Compound & Symmetry & Case & Method & Remark & Result & measured \\
\hline
La$_2$Cr$_2$O$_3$Se$_2$ & I4/mmm & - & r²SCAN & not the ground state & E$_f$ -2.42 eV/atom & - \\
B$_5$PAsSb$_3$ & R3m & (10$\bar{1}$0) biaxial strain, ε = -0.75% & B3LYP & - & calculated bandgap energy 1.74 eV & - \\
Zr-Co-Au-Al compound Zr$_3$CoAu$_5$Al$_3$ & Imm2 & - & PBEsol & - & E$_f$ -0.58 eV/atom & - \\
Ca2CuO2Br & R-3m & - & M06 & - & calculated E$_g$^dir 5.252 eV & - \\
hexagonal AuTi₃N & P6₃/mmc & - & MS2 & - & volume per atom 13.9 Å³ per atom & - \\
Ba-Pd compound BaPd$_2$ & P6/mmm & - & LDA & - & volume per atom 24.2 Å³ per atom & - \\
barium niobium oxide BaNb$_2$O$_6$ & P4/mmm & - & r²SCAN & doubtful & directionally averaged hole effective mass (harmonic mean) 1.400 mₑ & - \\
Ru-Ir-Ga compound RuIrGa$_2$ & P4/mmm & - & PBEsol & - & bulk modulus 239 GPa & - \\
glaserite-type K$_3$NaMo$_2$O$_8$ & P$\bar{3}$m1 & - & PBEsol & - & relative permittivity ε$_r$ (electronic contribution, averaged over directions) 2.772; direction-averaged n(0) 1.665; Δn (n$_e$ − n$_o$) 0.032 & - \\
SrOBr & C2/m & external pressure of 6 GPa & HSE06+D3 & - & volume per atom 19.8 Å³ per atom & - \\
C & Fd$\bar{3}$m & - & HSE12s & - & calculated E$_g$^dir 7.225 eV & smallest direct gap = 7.3 eV (diamond, Γ25'v to Γ15c) \\
Mg-Ga compound MgGa$_3$ & Pm$\bar{3}$m & - & r²SCAN & - & average nearest-neighbor distance ⟨d$_{NN}$⟩ 2.922 Å; cell parameter a 4.133 Å; average Ga-site bond length (12 nearest neighbors) 2.922 Å & - \\